Formula	Space group	Case	Method	Result
Si2N2O	Cmc21	+2% uniaxial strain along [100], other dimensions held	PBE	average nearest-neighbour interatomic distance 1.686 Å; minimum first-shell distance around Si 1.651 Å; longest Si–X distance (X = first-shell neighbor) 1.749 Å
FeTi$_2$S$_2$Se$_2$	C2/m, monoclinic	-	PBEsol	ΔH$_f$ -1.12 eV/atom
HfTiO$_4$	Pmmn, orthorhombic	with the lattice vectors of HfZrO$_4$	PBE	average nearest-neighbour interatomic distance 2.013 Å; average distance from the Ti site to its 4 nearest neighbors 1.986 Å
In4Se3S	P3m1	-0.5% uniaxial strain along [1-100]	PBE+D3(BJ)	cell parameter a 3.974 Å; lattice parameter c 16.44 Å; volumetric mass density 5.363 g/cm³; average nearest-neighbour interatomic distance 2.621 Å; minimum first-shell distance around S 2.555 Å; longest S–X distance (X = first-shell neighbor) 2.558 Å